## TaCoRuIr intermetallic [Pmmm]
r2SCAN + spin-orbit coupling results
orbital moments (spins along a, Ru): 0.002 μB

## MgTaNi14 [P4/mmm]
r2SCAN + spin-orbit coupling results
orbital moments (spins along c, Ta): 0.002 μB
orbital moments (spins along a, Ta): -0.002 μB

## CrAl3 [I4/mmm]
r2SCAN + spin-orbit coupling results
orbital moments (spins along c, Cr): -0.007 μB
orbital moments (spins along a, Cr): -0.006 μB

## Cr2MnC [Cmcm]
r2SCAN + spin-orbit coupling results
orbital moments (spins along c, Cr): -0.006 μB
orbital moments (spins along c, Mn): 0.005 μB
orbital moments (spins along b, Mn): 0.011 μB

## lanthanum iron silicide LaFe<sub>4</sub>Si<sub>4</sub> [I4/m]
r2SCAN + spin-orbit coupling results
orbital moments (spins along c, Fe): 0.058 μB
orbital moments (spins along a, Fe): 0.055 μB

## zinc manganese telluride ZnMnTe<sub>2</sub> [P-4m2]
r2SCAN + spin-orbit coupling results
orbital moments (spins along c, Mn): 0.023 μB
orbital moments (spins along a, Mn): 0.028 μB

## Mg<sub>2</sub>Fe<sub>3</sub>Sn intermetallic [R-3m]
r2SCAN + spin-orbit coupling results
orbital moments (spins along c, Fe): 0.052 μB
orbital moments (spins along a, Fe): 0.073 μB

## molybdenum chromium carbide MoCr<sub>10</sub>C<sub>3</sub> [Fm-3m]
r2SCAN + spin-orbit coupling results
orbital moments (spins along [1 −0.76 0.31], Mo): -0.007 μB
orbital moments (spins along [−0.40 −0.11 1], Mo): -0.008 μB

## Mn<sub>2</sub>Pt<sub>5</sub>Zn intermetallic [Pbam]
r2SCAN + spin-orbit coupling results
orbital moments (spins along a, Mn): 0.026 μB
orbital moments (spins along b, Mn): 0.025 μB

## NbMnIr<sub>6</sub> intermetallic [P-6m2]
r2SCAN + spin-orbit coupling results
orbital moments (spins along [120], Nb): 0.001 μB
orbital moments (spins along a, Nb): 0.003 μB

## chromium rhodium telluride Cr<sub>2</sub>RhTe<sub>6</sub> [P-31m]
r2SCAN + spin-orbit coupling results
orbital moments (spins along c, Cr): 0.012 μB
orbital moments (spins along c, Rh): 0.004 μB
orbital moments (spins along c, Te): 0.004 μB
orbital moments (spins along [1 −1 0], Cr): 0.004 μB
orbital moments (spins along [1 −1 0], Rh): -0.003 μB
orbital moments (spins along [1 −1 0], Te): 0.012 μB

## ScNi<sub>2</sub>Ir intermetallic [P4/mmm]
r2SCAN + spin-orbit coupling results
orbital moments (spins along c, Ir): 0.056 μB
orbital moments (spins along a, Ni): 0.019 μB
orbital moments (spins along a, Ir): 0.059 μB

## Gd2O2Te [I4/mmm]
r2SCAN + spin-orbit coupling results
orbital moments (spins along [1 −1 0], Gd): 0.016 μB
orbital moments (spins along c, Gd): 0.019 μB

## Sc<sub>4</sub>CoIr<sub>2</sub>Zn intermetallic [R-3m]
r2SCAN + spin-orbit coupling results
orbital moments (spins along c, Co): 0.045 μB
orbital moments (spins along a, Co): 0.043 μB

## MnCuGaAl intermetallic [Pmmm]
r2SCAN + spin-orbit coupling results
orbital moments (spins along c, Mn): 0.015 μB
orbital moments (spins along c, Ga): -0.003 μB
orbital moments (spins along c, Al): -0.001 μB
orbital moments (spins along b, Mn): 0.015 μB
orbital moments (spins along b, Ga): -0.001 μB
orbital moments (spins along b, Al): -0.002 μB

## yttrium iron nickel carbide Y<sub>2</sub>FeNiC [P4/mmm]
r2SCAN + spin-orbit coupling results
orbital moments (spins along a, Fe): 0.025 μB

## TaNbCo<sub>6</sub> intermetallic [Pmm2]
r2SCAN + spin-orbit coupling results
orbital moments (spins along a, Ta): -0.004 μB
orbital moments (spins along a, Nb): 0.002 μB

## potassium iron selenide KFeSe<sub>2</sub> [C2/c]
r2SCAN + spin-orbit coupling results
orbital moments (spins along b, Fe): 0.068 μB
orbital moments (spins along [1 0 0.42], Fe): 0.067 μB

## TaNbMn<sub>4</sub> intermetallic [P-3m1]
r2SCAN + spin-orbit coupling results
orbital moments (spins along [−0.05 −0.10 1], Ta): 0.009 μB
orbital moments (spins along [−0.05 −0.10 1], Nb): -0.009 μB
orbital moments (spins along [0.50 1 0.03], Ta): 0.012 μB
orbital moments (spins along [0.50 1 0.03], Nb): -0.006 μB

## Sc2VFe3 [P63/mmc]
r2SCAN + spin-orbit coupling results
orbital moments (spins along c, Fe): 0.048 μB
orbital moments (spins along a, Sc): -0.007 μB
orbital moments (spins along a, Fe): 0.043 μB

## Y<sub>3</sub>Fe intermetallic [Cmcm]
r2SCAN + spin-orbit coupling results
orbital moments (spins along b, Fe): 0.051 μB

## TiVP2 [P-3m1]
r2SCAN + spin-orbit coupling results
orbital moments (spins along [−0.30 −0.59 1], V): -0.024 μB
orbital moments (spins along [0.50 1 0.14], V): -0.018 μB

## ScMnGa<sub>5</sub> intermetallic [P4/mmm]
r2SCAN + spin-orbit coupling results
orbital moments (spins along c, Mn): 0.011 μB
orbital moments (spins along a, Mn): 0.012 μB

## CrNi<sub>3</sub>Pd<sub>12</sub> intermetallic [P4/mmm]
r2SCAN + spin-orbit coupling results
orbital moments (spins along c, Cr): 0.027 μB
orbital moments (spins along a, Cr): 0.030 μB

## Fe<sub>3</sub>RhPd<sub>2</sub> intermetallic [Cmmm]
r2SCAN + spin-orbit coupling results
orbital moments (spins along c, Rh): 0.059 μB
orbital moments (spins along c, Pd): 0.033 μB
orbital moments (spins along b, Rh): 0.056 μB
orbital moments (spins along b, Pd): 0.035 μB

## MnRh<sub>4</sub>Zn<sub>3</sub> intermetallic [Pmmm]
r2SCAN + spin-orbit coupling results
orbital moments (spins along b, Mn): 0.030 μB
orbital moments (spins along c, Mn): 0.022 μB

## CoNi<sub>2</sub>Pt<sub>6</sub> intermetallic [P-1]
r2SCAN + spin-orbit coupling results
orbital moments (spins along [−0.85 0.21 1], Co): 0.050 μB
orbital moments (spins along [−0.85 0.21 1], Ni): 0.012 μB
orbital moments (spins along [0.48 1 0.01], Co): 0.059 μB
orbital moments (spins along [0.48 1 0.01], Ni): 0.012 μB

## Y<sub>2</sub>NbCo<sub>2</sub> intermetallic [Immm]
r2SCAN + spin-orbit coupling results
orbital moments (spins along [1 0 0.10], Y): -0.004 μB
orbital moments (spins along [1 0 0.10], Co): 0.048 μB
orbital moments (spins along [−0.54 0 1], Y): -0.002 μB
orbital moments (spins along [−0.54 0 1], Co): 0.038 μB

## VCoPt2 [P4/mmm]
r2SCAN + spin-orbit coupling results
orbital moments (spins along c, V): -0.020 μB
orbital moments (spins along a, V): -0.005 μB
orbital moments (spins along a, Co): 0.054 μB
orbital moments (spins along a, Pt): 0.046 μB

## YSc<sub>2</sub>Fe<sub>9</sub> intermetallic [R-3m]
r2SCAN + spin-orbit coupling results
orbital moments (spins along c, Y): -0.008 μB
orbital moments (spins along a, Y): -0.006 μB

## FePd2Pt9 [P4/mmm]
r2SCAN + spin-orbit coupling results
orbital moments (spins along c, Fe): 0.077 μB
orbital moments (spins along c, Pd): -0.007 μB
orbital moments (spins along [110], Fe): 0.075 μB
orbital moments (spins along [110], Pd): -0.013 μB

## mercury manganese bromide Hg<sub>3</sub>MnBr<sub>8</sub> [R-3m]
r2SCAN + spin-orbit coupling results
orbital moments (spins along a, Mn): 0.013 μB
orbital moments (spins along [0.50 1 −0.14], Mn): 0.013 μB